Q: What does HSE06 hybrid DFT give for Ta4NbVC3 [P3m1] (remark: doubtful: the k-mesh, or the interpolation on it, may be too coarse)?
A: The mean density of states in a window of roughly ±0.2 eV centred on E$_{F}$ is 0.233 states/eV per atom.

Task: estimate the BEEF-vdW result for PdPtHf$_{2}$ [Amm2].
Answer: mean density of states in a window of roughly ±0.2 eV centred on E$_{F}$ 0.602 states/eV per atom and ⟨v$_{F}$⟩ 3.383 10⁵ m/s

Task: estimate the HSE06 hybrid DFT result for CuRhAg$_{2}$ [P4mm].
Answer: mean density of states in a window of roughly ±0.2 eV centred on E$_{F}$ 0.402 states/eV per atom, spin polarisation near the Fermi level -33.71 % and maximum local spin moment 0.914 Bohr magnetons

Task: estimate the DFT (PBEsol) result for BaSrAu2 [P4/mmm].
Answer: mean density of states in a window of roughly ±0.2 eV centred on E$_{F}$ 0.745 states/eV per atom, isotropic shear modulus μ (Hill approximation) 17.63 GPa, Hill Young's modulus E$_{H}$ 46.42 GPa, second-order elastic constant C$_{11}$ 62.59 GPa, second-order elastic constant C$_{12}$ 31.80 GPa and second-order elastic constant C$_{13}$ 31.25 GPa

Task: estimate the HSE06 hybrid DFT result for HfCu2 [P6/mmm] (+2.25% biaxial strain in the (0001) plane).
Answer: mean density of states in a window of roughly ±0.2 eV centred on E$_{F}$ 0.424 states/eV per atom, ⟨v$_{F}$⟩ 5.354 10⁵ m/s and mean in-plane normal stress in the tension-positive convention 6.071 GPa

Task: estimate the r2SCAN-L result for CuAg$_{2}$ [P6$_{3}$/mmc].
Answer: mean density of states in a window of roughly ±0.2 eV centred on E$_{F}$ 0.282 states/eV per atom

Task: estimate the DFT (PBEsol) result for RuAl2 [Cmcm].
Answer: mean density of states in a window of roughly ±0.2 eV centred on E$_{F}$ 0.370 states/eV per atom, isotropic shear modulus μ (Hill approximation) 95.94 GPa, Hill Young's modulus E$_{H}$ 243.5 GPa, total energy with respect to the I4/mmm structure 58.57 meV/atom, isotropic Poisson ratio (VRH) 0.269 and longitudinal sound velocity v$_{l}$ (polycrystalline) 6.966 km/s

Task: estimate the HSE06 hybrid DFT result for AlCuNi$_{2}$ [I4/mmm] (-1% (001) biaxial strain).
Answer: mean density of states in a window of roughly ±0.2 eV centred on E$_{F}$ 0.214 states/eV per atom, ⟨v$_{F}$⟩ 10.16 10⁵ m/s, strain energy per atom 1.003 meV/atom and mean in-plane normal stress in the tension-positive convention -1.508 GPa

Q: What does DFT (PBEsol) give for NbTi$_{2}$HfN$_{4}$ [P3m1]?
A: The mean density of states in a window of roughly ±0.2 eV centred on E$_{F}$ is 0.439 states/eV per atom, the isotropic shear modulus μ (Hill approximation) is 160.2 GPa, the Hill Young's modulus E$_{H}$ is 407.1 GPa, the second-order elastic constant C$_{11}$ is 558.3 GPa, the second-order elastic constant C$_{12}$ is 170.7 GPa and the second-order elastic constant C$_{13}$ is 146.7 GPa.

Q: What does r2SCAN+D3(BJ)-ATM give for GaTiZr$_{2}$ [P4/mmm] (in the Zr$_{2}$TiSn lattice)?
A: The mean density of states in a window of roughly ±0.2 eV centred on E$_{F}$ is 1.004 states/eV per atom.

Task: estimate the optB86b-vdW result for SrCaBr2 [R-3m].
Answer: mean density of states in a window of roughly ±0.2 eV centred on E$_{F}$ 0.601 states/eV per atom and ⟨v$_{F}$⟩ 3.290 10⁵ m/s

Task: estimate the r2SCAN meta-GGA result for RuPdAlGa [Pmmm].
Answer: mean density of states in a window of roughly ±0.2 eV centred on E$_{F}$ 0.273 states/eV per atom, ⟨v$_{F}$⟩ 5.920 10⁵ m/s, ħω_p (directional average) 4.956 eV and product of resistivity and electron mean free path, averaged over directions 16.55 10⁻¹⁶ Ω m²